Simulation summary

## TaWS₂Se₂ [P3m1], Cr_Ta center, 1 of 4 replaced
PBE+D3(BJ) results
electronic density of states near the Fermi level (within about 0.4 eV): 0.281 states/eV per atom
DOS spin polarization near EF: -27.36 %
total magnetic moment per cell: 1.805 μ_B
maximum spin magnetic moment on a single atom: 1.533 μ_B

## Ni3Ti-type HfPt₃
PBEsol results
electronic density of states near the Fermi level (within about 0.4 eV): 0.204 states/eV per atom

## SrPtSi [P2₁3], Ca_Sr center, 25% Ca-doped
SCAN results
electronic density of states near the Fermi level (within about 0.4 eV): 0.241 states/eV per atom

## ordered Sn₀.₅Ge₀.₅ [R-3m], neutral Sn_Ge center, 28 atoms/cell
PBE results
electronic density of states near the Fermi level (within about 0.4 eV): 0.081 states/eV per atom

## C15 ScAl₂, Zr_Sc center, 1 of 8 replaced
PBEsol results
electronic density of states near the Fermi level (within about 0.4 eV): 0.516 states/eV per atom

## face-centered cubic iridium, neutral Cᵢ center, 27 atoms/cell
PW91 results
electronic density of states near the Fermi level (within about 0.4 eV): 0.902 states/eV per atom

## WAl5 [P6322], neutral W vacancy, 36-atom cell
revTPSS results
electronic density of states near the Fermi level (within about 0.4 eV): 0.267 states/eV per atom

## BC₂As [Pmm2], neutral Hᵢ center, 32-atom simulation cell, +1% equibiaxial strain parallel to (100)
PBE results
remark: doubtful
electronic density of states near the Fermi level (within about 0.4 eV): 0.097 states/eV per atom

## La₄InSnGe₄ [P4/m], neutral Sn_Ge center, 30 atoms/cell
PBE results
electronic density of states near the Fermi level (within about 0.4 eV): 0.482 states/eV per atom

## V₂B₃ [Cmcm], C_B center (site 3 of 3), 16.7% C-doped
TPSS results
electronic density of states near the Fermi level (within about 0.4 eV): 0.459 states/eV per atom

## SnGe₂ [P-3m1], neutral V_Sn center, 24 atoms/cell
SCAN results
electronic density of states near the Fermi level (within about 0.4 eV): 0.327 states/eV per atom

## TaSnSe₄ [P-3m1], Nb_Ta center, 25% Nb-doped
LDA results
remark: doubtful
electronic density of states near the Fermi level (within about 0.4 eV): 0.568 states/eV per atom

## α-tin monoxide, In_Sn center, 1 of 16 replaced
LDA results
electronic density of states near the Fermi level (within about 0.4 eV): 0.097 states/eV per atom

## WCrSi₄ [C2/m]
LDA results
electronic density of states near the Fermi level (within about 0.4 eV): 0.183 states/eV per atom

## Mo3FeCo2B3 [Amm2]
PBEsol results
electronic density of states near the Fermi level (within about 0.4 eV): 0.754 states/eV per atom
DOS spin polarization near EF: -1.38 %
maximum spin magnetic moment on a single atom: 1.259 μ_B
mixing energy relative to MoFeB and MoCoB in the P-62m structure: -2.038 meV atom⁻¹

## Si₄GeC₃ [P-43m]
SCAN results
remark: doubtful
electronic density of states near the Fermi level (within about 0.4 eV): 0.086 states/eV per atom

## Ti₂HfCN₂ [Immm], Bi_Ti center, 10% Bi-doped
PBEsol results
electronic density of states near the Fermi level (within about 0.4 eV): 0.313 states/eV per atom

## TiIrO₄ [Cmmm], Cl_O center (next to 1 Ir and 2 Ti), 1 of 16 replaced
PBEsol results
electronic density of states near the Fermi level (within about 0.4 eV): 0.344 states/eV per atom

## zinc-blende gallium bismuthide
WC results
electronic density of states near the Fermi level (within about 0.4 eV): 0.158 states/eV per atom

## LaB4C2 [Amm2], neutral C vacancy, 28-atom cell
r²SCAN results
electronic density of states near the Fermi level (within about 0.4 eV): 0.131 states/eV per atom

## Zr2V3Fe [R-3m], Na substituting for Zr, 1 in 8
PBEsol results
electronic density of states near the Fermi level (within about 0.4 eV): 1.114 states/eV per atom

## TaW₂CN₂ [Cm]
r²SCAN results
electronic density of states near the Fermi level (within about 0.4 eV): 0.270 states/eV per atom

## YAgGe [P31m], Ga_Ge center (next to 3 Ag and 6 Y), 1 of 9 replaced
r²SCAN results
electronic density of states near the Fermi level (within about 0.4 eV): 0.202 states/eV per atom

## Ag₅HgSn₂ [Pm]
LDA results
electronic density of states near the Fermi level (within about 0.4 eV): 0.266 states/eV per atom

## Fe₃Co₅ [Amm2]
PBE results
electronic density of states near the Fermi level (within about 0.4 eV): 1.264 states/eV per atom
DOS spin polarization near EF: -33.18 %
maximum spin magnetic moment on a single atom: 2.499 μ_B

## Al2Cu [P-3m1], under +2% of biaxial strain in the (0001) plane ({111} on the underlying cubic axes)
PBE+D3 results
remark: doubtful
electronic density of states near the Fermi level (within about 0.4 eV): 0.299 states/eV per atom

## PbCdTe₂ [R-3m]
r²SCAN results
remark: doubtful
electronic density of states near the Fermi level (within about 0.4 eV): 0.094 states/eV per atom

## ZrSnTe₄, neutral V_Sn center in a sheet, 36 atoms/cell
PBE results
electronic density of states near the Fermi level (within about 0.4 eV): 0.352 states/eV per atom

## ordered Pt₂Ge₀.₅Si₀.₅ [C2/m]
PBE results
electronic density of states near the Fermi level (within about 0.4 eV): 0.276 states/eV per atom

## NbMoS4 [P-6m2], Fe substituting for Mo, 1 in 4
PBE+D3(BJ) results
electronic density of states near the Fermi level (within about 0.4 eV): 0.510 states/eV per atom
DOS spin polarization near EF: 9.85 %
total magnetic moment per cell: 1.563 μ_B
maximum spin magnetic moment on a single atom: 1.225 μ_B

## Ti₃NbAl₂C₂ [P3m1]
r²SCAN results
electronic density of states near the Fermi level (within about 0.4 eV): 0.332 states/eV per atom

## PdAuSn₈ [C2], neutral V_Sn center (site 2 of 2), 30 atoms/cell
r²SCAN results
electronic density of states near the Fermi level (within about 0.4 eV): 0.424 states/eV per atom